Simulation summary

| compound | functional | dipole moment [D] |
|---|---|---|
| gaseous Nb((CH3)3CN)(N(CH3)2)2I | ωB97X-D3(BJ) | 3.69 |